Relaxed structures from a DFT study of a free-standing (001) film of 6 cation layers cut from polar orthorhombic (Pca21) Hf0.5Zr0.5O2; polar axis c, Hf and Zr in alternate planes, 1×2 cell, with 2 × (OH⁻ added on the positive face and H⁺ added on the negative face), doped with 2 Sm for Hf and 1 O vacancy per 53 Å² cell

They can include metastable forms, forms that only their symmetry keeps from distorting, and reference structures, such as a clean host or a free molecule. Many lattices were held, and may come from another functional. Learned potentials proposed many of the starting structures, and made any amorphous part.

A film (4 H, 10 Hf, 49 O, 2 Sm and 12 Zr atoms), relaxed in r2SCAN+rVV10:
77
Lattice="5.0381 0 0 -0.0032 10.4978 0 0 0 30.6" pbc="T T F"
H 1.468 1.873 7.004
O 2.09 1.237 7.386
O 2.651 4.172 7.435
H 3.419 4.782 7.389
O 4.653 5.982 8.064
O 0.578 8.604 8.153
O 0.257 3.196 8.296
O 4.353 0.574 8.671
Zr 3.511 2.432 8.678
Hf 1.157 4.901 8.752
Hf 1.143 10.424 8.791
Zr 4.024 7.7 8.858
O 2.327 6.481 9.725
O 2.731 9.175 9.754
O 2.147 1.295 9.999
O 2.653 3.857 9.98
O 0.357 4.624 10.666
O 4.65 7.201 10.673
O 0.41 9.808 10.719
O 4.477 2.077 10.812
Hf 3.671 0.221 11.119
Zr 1.46 8.047 11.138
Hf 3.592 5.355 11.205
Zr 1.271 2.767 11.286
O 2.304 6.587 12.383
O 2.779 9.221 12.364
O 2.281 1.308 12.479
O 2.698 3.991 12.482
O 4.645 0.608 13.089
O 4.624 5.86 13.09
O 0.467 8.463 13.114
O 0.41 3.255 13.197
Zr 3.686 2.388 13.714
Zr 3.723 7.683 13.686
Hf 1.35 10.277 13.691
Hf 1.33 5.056 13.751
O 2.312 6.464 14.944
O 2.736 9.103 14.944
O 2.304 1.185 14.99
O 2.738 3.844 14.977
O 4.642 1.915 15.624
O 0.398 4.569 15.623
O 4.622 7.174 15.614
O 0.359 9.79 15.562
Hf 3.688 0.153 16.248
Zr 1.375 2.74 16.247
Hf 3.683 5.371 16.227
Zr 1.323 8.03 16.188
O 2.356 1.33 17.534
O 2.759 3.979 17.468
O 2.281 6.584 17.455
O 2.692 9.229 17.472
O 4.72 0.602 18.129
O 0.415 3.279 18.104
O 4.657 5.918 18.158
O 0.383 8.488 18.16
Zr 3.605 7.728 18.643
Hf 1.379 5.044 18.708
Zr 3.761 2.375 18.782
Hf 1.367 10.248 18.893
O 2.741 3.821 19.906
O 2.439 6.407 20.018
O 2.851 9.042 20.01
O 2.282 1.257 20.072
O 0.433 4.621 20.575
O 4.698 2.064 20.741
O 0.498 9.714 20.719
Zr 1.48 2.854 21.232
Zr 3.689 5.245 21.259
Sm 3.637 0.11 21.523
Sm 1.412 7.876 21.527
O 4.378 6.989 21.922
O 2.518 4.249 22.457
O 2.02 1.507 22.758
O 2.757 8.982 23.004
H 3.438 8.289 23.087
H 2.227 1.931 23.596

A film (4 H, 10 Hf, 49 O, 2 Sm and 12 Zr atoms), relaxed in r2SCAN+rVV10:
77
Lattice="5.0381 0 0 -0.0032 10.4978 0 0 0 30.6" pbc="T T F"
H 1.434 1.883 7
O 2.055 1.248 7.387
O 2.614 4.184 7.439
H 3.382 4.794 7.393
O 4.618 5.993 8.067
O 0.539 8.619 8.152
O 0.219 3.207 8.302
O 4.316 0.59 8.682
Zr 3.47 2.446 8.68
Hf 1.12 4.912 8.757
Hf 1.106 10.437 8.794
Zr 3.988 7.711 8.861
O 2.292 6.492 9.73
O 2.696 9.188 9.754
O 2.11 1.311 9.998
O 2.618 3.87 9.985
O 0.323 4.635 10.671
O 4.617 7.212 10.674
O 0.377 9.821 10.721
O 4.441 2.092 10.826
Hf 3.636 0.233 11.118
Zr 1.428 8.061 11.143
Hf 3.559 5.367 11.207
Zr 1.236 2.778 11.294
O 2.274 6.598 12.392
O 2.749 9.233 12.368
O 2.245 1.315 12.472
O 2.664 4.004 12.487
O 4.609 0.62 13.094
O 4.596 5.865 13.09
O 0.433 8.476 13.098
O 0.384 3.267 13.222
Zr 3.644 2.399 13.712
Zr 3.703 7.69 13.69
Hf 1.309 10.285 13.69
Hf 1.308 5.076 13.758
O 2.26 1.2 14.967
O 2.711 3.861 14.987
O 2.294 6.479 14.958
O 2.7 9.105 14.951
O 4.585 1.932 15.63
O 0.386 4.589 15.647
O 4.635 7.17 15.58
O 0.327 9.8 15.572
Hf 3.623 0.133 16.245
Zr 1.304 2.749 16.222
Hf 3.677 5.413 16.219
Zr 1.321 8.047 16.229
O 2.25 1.346 17.464
O 2.735 3.991 17.475
O 2.32 6.598 17.48
O 2.65 9.243 17.513
O 4.614 0.66 18.077
O 0.303 8.501 18.136
O 0.367 3.314 18.199
O 4.645 5.87 18.153
Hf 1.417 5.111 18.643
Zr 3.634 2.43 18.708
Hf 1.252 10.258 18.782
Zr 3.652 7.637 18.901
O 2.241 1.202 19.909
O 2.533 3.81 20.033
O 2.118 6.417 20.023
O 2.689 9.153 20.062
O 4.553 2.001 20.6
O 0.278 9.937 20.698
O 4.472 7.102 20.751
Zr 3.511 0.239 21.231
Zr 1.298 2.634 21.271
Sm 1.352 7.995 21.52
Sm 3.566 5.258 21.553
O 0.593 4.358 21.969
O 2.468 1.628 22.461
O 2.983 9.379 22.752
O 2.21 6.372 23.014
H 1.528 5.678 23.092
H 2.786 9.787 23.6

A film (4 H, 10 Hf, 49 O, 2 Sm and 12 Zr atoms), relaxed in r2SCAN+rVV10:
77
Lattice="5.0381 0 0 -0.0032 10.4978 0 0 0 30.7" pbc="T T F"
H 1.536 1.962 7
O 2.155 1.328 7.393
O 2.712 4.265 7.445
H 3.48 4.875 7.398
O 4.714 6.075 8.072
O 0.632 8.702 8.153
O 0.318 3.289 8.308
O 4.414 0.671 8.692
Zr 3.569 2.528 8.689
Hf 1.208 0.019 8.798
Hf 1.217 4.995 8.762
Zr 4.086 7.793 8.868
O 2.389 6.574 9.737
O 2.79 9.268 9.752
O 2.206 1.391 10.004
O 2.716 3.953 9.992
O 0.418 4.719 10.675
O 4.712 7.294 10.683
O 0.474 9.898 10.727
O 4.537 2.176 10.829
Hf 3.735 0.315 11.12
Zr 1.525 8.139 11.148
Hf 3.654 5.449 11.217
Zr 1.333 2.863 11.296
O 2.369 6.679 12.399
O 2.846 9.313 12.361
O 2.342 1.4 12.479
O 2.76 4.088 12.498
O 4.704 0.701 13.095
O 4.691 5.951 13.099
O 0.533 8.555 13.121
O 0.475 3.354 13.209
Zr 3.747 2.483 13.716
Zr 3.797 7.772 13.697
Hf 1.416 10.373 13.69
Hf 1.391 5.15 13.768
O 2.807 9.197 14.926
O 2.362 1.289 14.986
O 2.795 3.94 15.002
O 2.383 6.553 14.961
O 4.71 2.02 15.6
O 4.695 7.255 15.639
O 0.44 9.885 15.568
O 0.456 4.671 15.659
Hf 3.759 0.254 16.221
Zr 1.417 8.115 16.192
Zr 1.42 2.844 16.263
Hf 3.726 5.457 16.256
O 2.798 9.321 17.439
O 2.401 1.431 17.515
O 2.799 4.063 17.513
O 2.356 6.673 17.489
O 4.75 0.737 18.073
O 0.471 8.594 18.125
O 0.458 3.357 18.169
O 4.68 5.969 18.221
Hf 1.424 5.116 18.739
Zr 3.747 7.807 18.689
Hf 1.432 10.422 18.741
Zr 3.787 2.452 18.876
O 2.795 9.176 19.914
O 2.307 1.288 20.037
O 2.836 4.023 20
O 2.31 6.581 20.034
O 0.477 9.909 20.575
O 0.489 4.746 20.658
O 4.567 2.09 20.804
O 4.585 7.327 20.841
Zr 3.793 5.485 21.06
Zr 1.4 8.203 21.097
Sm 3.595 0.071 21.538
Sm 1.488 2.826 21.474
O 2.306 8.835 22.632
O 2.934 4.69 22.739
O 2.305 1.398 23.074
H 1.963 0.754 23.7
H 3.006 4.781 23.689

A film (4 H, 10 Hf, 49 O, 2 Sm and 12 Zr atoms), relaxed in r2SCAN+rVV10:
77
Lattice="5.0381 0 0 -0.0032 10.4978 0 0 0 30.5" pbc="T T F"
H 1.426 1.889 6.987
O 2.049 1.253 7.37
O 2.611 4.187 7.424
H 3.378 4.798 7.377
O 4.613 5.996 8.048
O 0.535 8.622 8.136
O 0.215 3.211 8.282
O 4.312 0.592 8.659
Zr 3.467 2.448 8.663
Hf 1.115 4.915 8.739
Zr 3.982 7.714 8.841
Hf 1.102 10.441 8.775
O 2.287 6.496 9.707
O 2.691 9.192 9.734
O 2.106 1.313 9.982
O 2.613 3.873 9.97
O 0.317 4.64 10.652
O 4.611 7.217 10.655
O 0.373 9.828 10.705
O 4.438 2.095 10.8
Hf 3.632 0.238 11.101
Zr 1.423 8.065 11.121
Hf 3.551 5.372 11.189
Zr 1.23 2.783 11.274
O 2.746 9.239 12.344
O 2.267 6.604 12.364
O 2.243 1.326 12.46
O 2.658 4.01 12.476
O 4.603 0.631 13.081
O 4.59 5.875 13.065
O 0.433 8.482 13.089
O 0.372 3.269 13.192
Zr 3.639 2.409 13.701
Hf 1.286 5.075 13.74
Zr 3.696 7.696 13.666
Hf 1.311 10.296 13.672
O 2.286 6.48 14.915
O 2.707 9.12 14.92
O 2.261 1.211 14.969
O 2.695 3.863 14.983
O 0.333 9.817 15.539
O 4.592 1.945 15.624
O 0.354 4.584 15.615
O 4.606 7.181 15.585
Hf 3.652 0.159 16.214
Zr 1.313 2.772 16.229
Hf 3.629 5.4 16.217
Zr 1.319 8.039 16.177
O 2.271 6.598 17.426
O 2.272 1.344 17.495
O 2.699 3.996 17.503
O 2.69 9.258 17.455
O 4.633 0.638 18.112
O 4.622 5.889 18.114
O 0.373 8.557 18.071
O 0.374 3.275 18.157
Hf 1.32 5.055 18.747
Zr 3.671 7.723 18.676
Zr 3.663 2.429 18.753
Hf 1.326 10.301 18.761
O 2.275 6.513 19.88
O 2.283 1.2 19.998
O 2.78 3.896 20.043
O 2.756 9.155 19.984
O 4.591 7.277 20.554
O 4.553 1.926 20.652
O 0.465 4.678 20.739
O 0.426 9.904 20.757
Zr 3.696 5.535 21.031
Zr 3.675 0.108 21.176
Sm 1.381 2.717 21.396
Sm 1.504 7.887 21.479
O 2.776 6.185 22.586
O 2.801 1.407 22.759
O 3.096 9.265 22.767
H 3.533 8.481 23.121
H 2.641 0.83 23.513

A film (4 H, 10 Hf, 49 O, 2 Sm and 12 Zr atoms), relaxed in r2SCAN+rVV10:
77
Lattice="5.0381 0 0 -0.0032 10.4978 0 0 0 30.6" pbc="T T F"
H 1.527 2.036 7
O 2.166 1.395 7.348
O 2.76 4.313 7.39
H 3.531 4.919 7.356
O 4.759 6.124 8.05
O 0.727 8.719 8.159
O 0.357 3.346 8.269
O 4.46 0.703 8.506
Zr 3.614 2.547 8.625
Hf 1.239 0.075 8.748
Hf 1.277 5.039 8.711
Zr 4.134 7.851 8.832
O 2.444 6.62 9.678
O 2.846 9.325 9.757
O 2.757 3.982 9.933
O 2.259 1.418 9.969
O 4.764 7.325 10.639
O 4.583 2.176 10.728
O 0.486 4.766 10.652
O 0.483 9.962 10.669
Hf 3.744 0.351 11.143
Hf 3.711 5.485 11.127
Zr 1.554 8.215 11.1
Zr 1.341 2.881 11.254
O 2.417 6.714 12.309
O 2.799 4.114 12.398
O 2.85 9.36 12.371
O 2.332 1.448 12.463
O 0.524 8.603 13.04
O 4.713 0.768 13.098
O 4.691 5.958 13.1
O 0.423 3.451 13.182
Hf 1.506 5.244 13.552
Zr 3.692 2.539 13.739
Zr 3.836 7.797 13.713
Hf 1.416 10.391 13.692
O 2.519 3.993 14.906
O 2.274 6.619 14.889
O 2.36 1.222 14.968
O 2.807 9.182 14.964
O 4.781 7.288 15.515
O 4.464 2.24 15.638
O 0.467 9.935 15.6
Zr 3.747 0.27 16.228
Zr 1.463 8.068 16.224
Sm 3.727 5.372 16.306
Sm 1.369 2.788 16.508
O 0.727 4.961 17.138
O 2.829 9.33 17.545
O 2.48 1.29 17.693
O 2.626 6.739 17.736
O 3.005 3.914 17.992
O 0.392 8.556 18.009
O 4.886 0.981 18.057
Hf 1.37 10.311 18.674
Hf 1.587 5.163 18.984
Zr 3.78 7.94 19.055
Zr 3.694 2.371 19.164
O 0.444 3.426 19.418
O 0.011 6.29 19.861
O 2.357 9.103 20.046
O 2.186 1.113 20.14
O 2.576 6.597 20.292
O 2.696 3.917 20.57
O 4.828 9.192 20.6
O 4.579 1.482 20.979
Zr 1.11 2.725 21.362
Hf 3.28 10.378 21.405
Hf 3.927 5.536 21.572
Zr 1.3 7.79 21.563
O 0.052 4.071 22.272
O 4.782 7.057 22.474
O 2.287 9.153 22.615
O 2.278 1.457 22.674
O 2.253 6.048 22.671
H 1.995 1.137 23.535
H 2.038 5.951 23.6

A film (4 H, 10 Hf, 49 O, 2 Sm and 12 Zr atoms), relaxed in r2SCAN+rVV10:
77
Lattice="5.0381 0 0 -0.0032 10.4978 0 0 0 30.7" pbc="T T F"
H 1.49 2.05 7.018
O 2.13 1.408 7.365
O 2.724 4.325 7.41
H 3.495 4.932 7.375
O 4.723 6.137 8.068
O 0.693 8.731 8.176
O 0.32 3.358 8.286
O 4.425 0.714 8.519
Zr 3.578 2.558 8.643
Hf 1.241 5.051 8.729
Hf 1.203 0.087 8.765
Zr 4.101 7.863 8.851
O 2.408 6.631 9.697
O 2.81 9.336 9.776
O 2.223 1.428 9.988
O 2.719 3.992 9.951
O 4.547 2.186 10.744
O 0.448 4.776 10.67
O 4.728 7.336 10.658
O 0.444 9.973 10.685
Hf 3.672 5.495 11.144
Zr 1.516 8.227 11.118
Hf 3.706 0.361 11.162
Zr 1.304 2.891 11.272
O 2.378 6.725 12.328
O 2.761 4.124 12.416
O 2.811 9.371 12.391
O 2.294 1.459 12.482
O 4.675 0.78 13.115
O 4.653 5.968 13.119
O 0.484 8.614 13.059
O 0.384 3.461 13.2
Hf 1.467 5.254 13.57
Zr 3.795 7.807 13.732
Hf 1.376 10.402 13.711
Zr 3.653 2.549 13.758
O 2.481 4.002 14.924
O 2.234 6.63 14.907
O 2.32 1.232 14.988
O 2.767 9.193 14.983
O 4.74 7.299 15.534
O 0.425 9.946 15.617
O 4.424 2.248 15.66
Zr 3.704 0.279 16.25
Zr 1.422 8.081 16.241
Sm 3.687 5.382 16.324
Sm 1.33 2.796 16.526
O 0.69 4.97 17.148
O 2.785 9.339 17.565
O 2.437 1.298 17.716
O 2.587 6.749 17.755
O 2.968 3.923 18.011
O 0.351 8.567 18.027
O 4.845 0.985 18.079
Hf 1.329 10.318 18.702
Hf 1.544 5.169 18.997
Zr 3.743 7.945 19.069
Zr 3.659 2.378 19.182
O 0.412 3.429 19.429
O 4.994 6.295 19.858
O 2.332 9.11 20.069
O 2.153 1.12 20.163
O 2.516 6.598 20.313
O 2.659 3.932 20.591
O 4.807 9.213 20.612
O 4.546 1.495 20.998
Zr 1.079 2.737 21.383
Hf 3.254 10.39 21.425
Hf 3.889 5.55 21.579
Zr 1.274 7.808 21.584
O 0.022 4.089 22.271
O 4.752 7.072 22.477
O 2.268 9.16 22.642
O 2.248 1.467 22.692
O 2.261 6.09 22.74
H 1.979 1.164 23.563
H 2.343 6.26 23.682

A film (4 H, 10 Hf, 49 O, 2 Sm and 12 Zr atoms), relaxed in r2SCAN+rVV10:
77
Lattice="5.0381 0 0 -0.0032 10.4978 0 0 0 31.3" pbc="T T F"
H 1.989 1.445 7.012
O 2.205 1.302 7.937
H 3.26 5.122 7.955
O 2.507 4.522 8.112
O 0.085 9.201 8.205
O 4.885 6.344 8.458
O 0.05 3.581 8.711
Zr 3.396 2.749 9.12
Hf 1.106 10.491 9.248
Hf 1.028 5.155 9.516
Zr 4.175 7.909 9.454
O 4.602 1.173 9.764
O 2.597 9.279 10.07
O 2.565 6.588 10.322
O 2.226 1.399 10.567
O 2.666 3.928 10.636
O 0.108 9.34 10.792
O 0.026 6.776 11.001
O 0.217 4.204 11.286
Hf 3.726 0.278 11.518
Hf 3.654 5.422 11.827
Zr 1.534 8.11 11.768
Zr 1.448 2.725 12.048
O 0.283 1.037 12.465
O 2.92 9.36 12.731
O 2.313 6.58 12.963
O 2.881 1.503 13.139
O 2.752 4.067 13.182
O 0.576 8.611 13.466
O 4.712 5.809 13.622
O 0.574 3.173 13.922
Sm 1.291 0.079 14.357
Zr 1.342 5.153 14.424
Sm 3.761 7.826 14.393
Zr 3.759 2.705 14.582
O 2.266 6.487 15.734
O 2.52 1.414 15.771
O 2.7 3.959 15.81
O 2.64 9.259 15.76
O 4.922 1.666 16.035
O 0.223 4.442 16.202
O 0.184 9.654 16.31
O 4.717 7.066 16.395
Hf 3.64 0.17 17.013
Zr 1.335 2.782 16.961
Hf 3.667 5.457 17.02
Zr 1.342 8.073 16.968
O 2.269 1.377 18.296
O 2.301 6.626 18.279
O 2.692 9.265 18.292
O 2.706 4.019 18.42
O 0.27 3.265 18.652
O 4.687 5.962 18.825
O 4.622 0.739 18.892
O 0.332 8.564 18.915
Hf 1.286 5.036 19.525
Zr 3.673 7.663 19.516
Hf 1.282 10.346 19.508
Zr 3.691 2.5 19.678
O 2.21 1.138 20.81
O 4.91 4.226 20.832
O 2.267 6.44 20.804
O 2.612 9.067 20.757
O 2.397 3.858 21.161
O 0.146 9.647 21.523
O 4.542 1.76 21.554
O 4.684 6.964 21.56
Hf 3.381 0.028 22.053
Hf 3.698 5.3 22.078
Zr 1.413 8.022 22.06
Zr 0.886 2.946 22.272
O 2.256 6.309 23.335
O 2.456 9.242 23.286
O 2.231 1.616 23.356
O 4.807 4.174 23.361
H 2.103 1.326 24.264
H 2.322 6.405 24.288

A film (4 H, 10 Hf, 49 O, 2 Sm and 12 Zr atoms), relaxed in r2SCAN+rVV10:
77
Lattice="5.0381 0 0 -0.0032 10.4978 0 0 0 31.3" pbc="T T F"
H 1.967 1.317 7.011
O 2.128 1.254 7.956
H 3.181 5.113 7.969
O 2.423 4.512 8.107
O 0.011 9.186 8.267
O 4.776 6.324 8.514
O 5.014 3.552 8.732
Zr 3.306 2.724 9.129
Hf 1.024 10.497 9.316
Hf 0.952 5.117 9.526
Zr 4.115 7.912 9.512
O 4.509 1.16 9.827
O 2.524 9.263 10.15
O 2.483 6.597 10.4
O 2.123 1.39 10.557
O 2.591 3.923 10.612
O 0.06 9.357 10.881
O 5.021 6.798 11.037
O 0.136 4.216 11.308
Hf 3.614 0.267 11.573
Hf 3.604 5.431 11.833
Zr 1.485 8.086 11.812
Zr 1.389 2.725 12.091
O 0.085 1.125 12.604
O 2.853 9.271 12.833
O 2.667 1.375 13.036
O 2.69 4.16 13.097
O 2.38 6.694 13.081
O 0.365 8.54 13.553
O 4.694 5.836 13.661
O 0.851 3.136 14.057
Sm 1.304 0.022 14.402
Zr 3.767 7.713 14.391
Sm 3.805 2.654 14.512
Zr 1.347 5.128 14.513
O 2.818 9.099 15.645
O 2.402 6.51 15.694
O 2.529 1.258 15.838
O 2.704 4.005 15.911
O 4.978 1.629 16.227
O 0.273 4.442 16.24
O 4.807 7.063 16.156
O 0.35 9.652 16.425
Zr 1.416 2.738 16.99
Hf 3.734 5.438 17.011
Zr 1.425 8.031 16.952
Hf 3.744 0.161 17.065
O 2.379 1.369 18.341
O 2.402 6.617 18.259
O 2.772 9.227 18.263
O 2.827 4.026 18.483
O 0.39 3.245 18.706
O 4.817 5.991 18.748
O 0.421 8.539 18.926
O 4.694 0.714 18.961
Hf 1.364 5.019 19.534
Zr 3.762 7.651 19.524
Hf 1.374 10.335 19.509
Zr 3.777 2.501 19.71
O 2.701 9.068 20.749
O 2.276 1.132 20.833
O 4.977 4.242 20.842
O 2.351 6.437 20.797
O 2.47 3.861 21.203
O 4.762 6.961 21.541
O 0.228 9.642 21.532
O 4.609 1.771 21.599
Zr 1.491 8.026 22.05
Hf 3.461 0.03 22.061
Hf 3.771 5.305 22.096
Zr 0.962 2.951 22.303
O 2.326 6.326 23.337
O 2.536 9.237 23.283
O 2.291 1.616 23.383
O 4.886 4.192 23.379
H 2.162 1.317 24.288
H 2.392 6.439 24.289

A film (4 H, 10 Hf, 49 O, 2 Sm and 12 Zr atoms), relaxed in r2SCAN+rVV10:
77
Lattice="5.0381 0 0 -0.0032 10.4978 0 0 0 30.7" pbc="T T F"
H 1.902 2.09 7.024
H 3.528 5.211 7.167
O 2.81 4.623 7.449
O 2.397 1.632 7.719
O 0.273 3.636 7.687
O 4.938 6.571 7.83
O 0.022 9.61 8.174
Hf 1.154 5.218 8.574
Zr 3.777 3.041 8.739
Zr 4.05 8.023 8.863
Hf 1.297 0.326 9.071
O 2.559 9.33 9.575
O 2.428 6.687 9.664
O 0.067 1.818 9.762
O 2.454 4.097 9.951
O 4.989 4.538 10.117
O 2.617 1.557 10.253
O 4.777 7.479 10.612
O 0.494 10.162 10.944
Hf 3.515 5.531 11.211
Zr 1.561 8.321 11.221
Zr 1.358 2.907 11.295
Hf 3.934 0.732 11.584
O 4.575 2.67 12.166
O 2.364 6.815 12.341
O 2.923 9.614 12.303
O 2.325 4.289 12.516
O 4.792 5.839 12.742
O 2.195 1.628 12.758
O 0.819 8.649 13.165
O 4.616 0.676 13.654
Sm 3.879 7.886 13.73
Zr 1.467 10.426 13.891
Hf 1.293 5.429 13.956
Zr 3.753 2.582 14.134
O 0.063 3.993 14.701
O 2.553 6.577 15.093
O 2.482 3.88 15.189
O 2.74 9.244 15.181
O 2.364 1.297 15.263
O 0.134 6.766 15.389
O 0.357 9.684 15.86
O 4.619 1.973 16.141
Sm 3.823 5.202 16.444
Zr 1.501 7.941 16.356
Hf 3.683 0.13 16.478
Zr 1.385 2.784 16.564
O 0.71 4.574 17.366
O 2.758 9.163 17.732
O 2.14 1.198 17.77
O 2.575 6.524 17.897
O 2.905 3.658 18.072
O 0.323 8.251 18.133
O 4.547 0.541 18.44
Hf 1.229 10.074 18.834
Hf 1.54 4.924 19.185
Zr 3.707 7.718 19.214
Zr 3.57 2.155 19.302
O 0.33 3.179 19.611
O 4.967 6.021 19.987
O 2.253 8.877 20.2
O 2.081 0.887 20.269
O 2.509 6.39 20.45
O 2.613 3.705 20.703
O 4.758 8.983 20.74
O 4.441 1.299 21.209
Zr 0.993 2.472 21.514
Hf 3.193 10.153 21.54
Hf 3.823 5.315 21.741
Zr 1.246 7.569 21.745
O 0.082 3.938 22.437
O 4.667 6.857 22.58
O 2.156 1.209 22.814
O 2.231 8.93 22.773
O 2.172 5.807 22.894
H 1.449 5.188 23.088
H 1.883 0.884 23.676

A film (4 H, 10 Hf, 49 O, 2 Sm and 12 Zr atoms), relaxed in r2SCAN+rVV10:
77
Lattice="5.0381 0 0 -0.0032 10.4978 0 0 0 30.5" pbc="T T F"
H 1.468 1.966 6.977
O 2.108 1.325 7.323
H 3.473 4.847 7.331
O 2.702 4.241 7.365
O 4.702 6.053 8.028
O 0.671 8.647 8.132
O 0.298 3.275 8.242
O 4.403 0.63 8.477
Zr 3.556 2.474 8.598
Hf 1.182 0.002 8.723
Hf 1.22 4.966 8.686
Zr 4.08 7.78 8.809
O 2.388 6.548 9.653
O 2.79 9.253 9.733
O 2.202 1.345 9.946
O 2.699 3.908 9.907
O 0.43 4.693 10.628
O 4.708 7.253 10.617
O 0.425 9.889 10.643
O 4.527 2.104 10.7
Hf 3.688 0.279 11.119
Hf 3.653 5.411 11.1
Zr 1.499 8.144 11.076
Zr 1.284 2.807 11.229
O 2.36 6.64 12.282
O 2.794 9.288 12.348
O 2.276 1.377 12.441
O 2.743 4.04 12.372
O 0.471 8.531 13.016
O 4.659 0.698 13.069
O 4.635 5.885 13.077
O 0.365 3.377 13.16
Hf 1.451 5.17 13.526
Zr 3.635 2.464 13.718
Zr 3.78 7.726 13.685
Hf 1.357 10.321 13.669
O 2.305 1.148 14.949
O 2.468 3.916 14.877
O 2.222 6.549 14.855
O 2.754 9.114 14.943
O 4.726 7.222 15.487
O 4.406 2.164 15.626
O 0.404 9.868 15.57
Zr 3.685 0.195 16.219
Zr 1.41 8.004 16.188
Sm 3.676 5.299 16.264
Sm 1.32 2.703 16.484
O 0.692 4.89 17.061
O 2.762 9.26 17.537
O 2.42 1.212 17.691
O 2.57 6.679 17.68
O 2.961 3.85 17.96
O 0.348 8.479 17.976
O 4.833 0.897 18.05
Hf 1.295 10.217 18.709
Hf 1.509 5.113 18.913
Zr 3.728 7.865 18.995
Zr 3.654 2.312 19.114
O 0.44 3.335 19.347
O 4.902 6.164 19.702
O 2.161 1.061 20.135
O 2.39 9.047 20.06
O 2.453 6.562 20.226
O 2.681 3.883 20.546
O 4.889 9.268 20.487
O 4.535 1.505 20.984
Zr 1.094 2.691 21.315
Hf 3.298 10.365 21.38
Hf 3.835 5.509 21.488
Zr 1.327 7.802 21.578
O 0.15 4.18 22.181
O 4.675 7.108 22.271
O 2.263 1.464 22.646
O 2.29 9.173 22.617
O 2.222 6.041 22.707
H 1.49 5.409 22.834
H 2.003 1.166 23.523

A film (4 H, 10 Hf, 49 O, 2 Sm and 12 Zr atoms), relaxed in r2SCAN+rVV10:
77
Lattice="5.0381 0 0 -0.0032 10.4978 0 0 0 30.9" pbc="T T F"
H 0.895 8.405 7.008
H 3.66 4.957 7.791
O 2.931 4.282 7.851
O 0.847 8.826 7.869
O 3.732 0.842 8.267
O 4.88 6.033 8.273
O 0.652 2.972 8.624
Sm 1.062 0.379 8.916
Zr 3.745 2.621 9.079
Zr 1.258 4.957 9.057
Sm 3.952 7.999 9.088
O 2.284 6.54 10.105
O 2.489 9.327 10.252
O 2.349 1.463 10.386
O 2.7 3.943 10.42
O 0.024 9.617 10.56
O 4.773 1.786 10.817
O 0.249 4.525 10.889
O 4.657 7.144 11.033
Hf 3.576 0.198 11.49
Zr 1.343 8.111 11.487
Zr 1.324 2.836 11.599
Hf 3.59 5.469 11.555
O 2.245 6.646 12.766
O 2.668 9.288 12.801
O 2.265 1.376 12.866
O 2.69 4.046 12.895
O 4.651 0.693 13.35
O 0.333 8.609 13.389
O 0.342 3.319 13.474
O 4.61 5.928 13.451
Zr 3.659 7.723 14.039
Zr 3.658 2.449 14.097
Hf 1.292 5.098 14.108
Hf 1.297 10.348 14.094
O 2.271 6.494 15.335
O 2.676 9.126 15.349
O 2.288 1.219 15.377
O 2.704 3.88 15.426
O 4.646 1.91 15.919
O 4.612 7.204 15.922
O 0.335 4.595 15.95
O 0.311 9.835 15.966
Hf 3.629 0.196 16.641
Zr 1.302 2.784 16.604
Hf 3.647 5.438 16.601
Zr 1.296 8.051 16.589
O 2.281 1.416 17.911
O 2.294 6.653 17.868
O 2.666 9.29 17.886
O 2.725 4.065 18.036
O 0.315 3.281 18.345
O 4.688 6.017 18.378
O 4.596 0.753 18.529
O 0.309 8.593 18.496
Hf 1.264 5.066 19.117
Zr 3.65 7.694 19.114
Hf 1.266 10.378 19.11
Zr 3.675 2.535 19.29
O 2.197 1.173 20.407
O 2.24 6.483 20.399
O 2.596 9.104 20.353
O 4.888 4.308 20.452
O 2.376 3.903 20.776
O 0.132 9.694 21.106
O 4.521 1.816 21.173
O 4.65 7.023 21.151
Hf 3.364 0.075 21.649
Hf 3.666 5.356 21.688
Zr 1.39 8.067 21.655
Zr 0.854 3.014 21.889
O 2.218 6.368 22.939
O 2.433 9.292 22.879
O 2.198 1.667 22.954
O 4.77 4.235 22.979
H 2.065 1.366 23.857
H 2.28 6.47 23.892

A film (4 H, 10 Hf, 49 O, 2 Sm and 12 Zr atoms), relaxed in r2SCAN+rVV10:
77
Lattice="5.0381 0 0 -0.0032 10.4978 0 0 0 30.9" pbc="T T F"
H 4.123 5.776 6.99
H 1.354 2.283 7.799
O 2.083 1.608 7.865
O 4.172 6.172 7.863
O 0.141 3.357 8.28
O 1.292 8.671 8.299
O 4.365 0.301 8.627
Sm 3.935 8.214 8.928
Zr 3.757 2.288 9.063
Sm 1.05 5.329 9.098
Zr 1.261 10.453 9.105
O 2.751 3.891 10.123
O 2.519 6.648 10.263
O 2.328 1.269 10.43
O 2.669 9.302 10.416
O 4.969 6.938 10.565
O 0.222 9.616 10.844
O 4.763 1.844 10.891
O 0.335 4.462 11.029
Hf 3.674 5.451 11.503
Zr 1.433 8.023 11.504
Hf 3.692 0.18 11.622
Zr 1.427 2.806 11.56
O 2.785 4.015 12.791
O 2.37 6.607 12.813
O 2.359 1.366 12.904
O 2.772 9.246 12.891
O 4.74 5.961 13.339
O 4.739 0.664 13.441
O 0.419 8.543 13.439
O 0.455 3.279 13.495
Zr 3.759 2.438 14.114
Hf 1.378 5.071 14.064
Zr 3.736 7.698 14.098
Hf 1.391 10.297 14.133
O 2.364 1.191 15.402
O 2.781 3.861 15.39
O 2.347 6.448 15.357
O 2.75 9.095 15.411
O 0.398 4.569 15.913
O 4.689 7.161 15.949
O 4.711 1.892 15.958
O 0.384 9.801 16.003
Zr 1.378 2.765 16.598
Hf 3.724 5.398 16.615
Zr 1.368 8.016 16.626
Hf 3.701 0.172 16.671
O 2.347 1.392 17.933
O 2.371 6.621 17.891
O 2.743 9.262 17.923
O 2.79 4.031 18.028
O 0.379 3.264 18.336
O 4.764 5.984 18.394
O 0.384 8.559 18.528
O 4.667 0.724 18.559
Hf 1.339 5.033 19.13
Zr 3.722 7.657 19.14
Hf 1.341 10.348 19.134
Zr 3.752 2.504 19.3
O 2.264 1.142 20.434
O 2.315 6.449 20.419
O 2.668 9.071 20.381
O 4.963 4.266 20.461
O 2.453 3.867 20.778
O 0.204 9.658 21.139
O 4.593 1.781 21.185
O 4.727 6.982 21.169
Hf 3.436 0.04 21.674
Hf 3.743 5.315 21.702
Zr 1.463 8.034 21.681
Zr 0.934 2.97 21.896
O 2.508 9.256 22.905
O 2.276 1.635 22.975
O 4.85 4.191 22.987
O 2.294 6.324 22.956
H 2.155 1.352 23.887
H 2.352 6.415 23.91
